First-principles data

orthorhombic LaFeNi4 (Cmmm, No. 65) / PBE / computed band gap 0.0 eV
LiCo2F6 (P1) / r2SCAN+U / net moment 0.1 μB per atom
Sc3Cr2O3Cl9 (P-3) / r2SCAN+rVV10 / computed least direct gap 2.47 eV
SiHBr3·H2O (P1) / rVV10 / energy of formation -0.7 eV per atom
tetragonal MnO (manganous oxide) (I-4m2, No. 119) / PBE+U / largest atomic moment 4.04 μB / magnetisation 0.00 T / lead of parallel spins over the best other order -141 meV per magnetic atom [experiment: MnO (Fm-3m): ordered moment 4.79 μB (for Mn)]
RbNaCdSe2 (Pnma) / r2SCAN+rVV10 / energy of formation -1.1 eV per atom
monoclinic Mn2ZrN2 (C2/m, No. 12) / r2SCAN+rVV10 / largest atomic moment 3.52 μB / magnetisation 0.00 T / size of the spin polarisation at Fermi level 0.0 % / lead of parallel spins over the best other order -226 meV per magnetic atom
cubic RuRh7Ga8 (Pm-3m, No. 221) / r²SCAN / net moment 0.0 μB per atom
double perovskite Pb2MgTeO6 (R-3, No. 148) / HSE06 / computed band gap 4.1 eV
K3TiCl2F4 (I-4m2) / r2SCAN+U / largest atomic moment 0.70 μB / magnetisation 0.00 T / lead of parallel spins over the best other order -24 meV per magnetic atom
PdAuF5 (P-1) / r²SCAN / largest atomic moment 1.25 μB / magnetisation 0.00 T / lead of parallel spins over the best other order -135 meV per magnetic atom
monoclinic K2FeTiSe4 (P2/c, No. 13) / r²SCAN / largest atomic moment 3.53 μB / magnetisation 0.00 T / lead of parallel spins over the best other order -10.2 meV per magnetic atom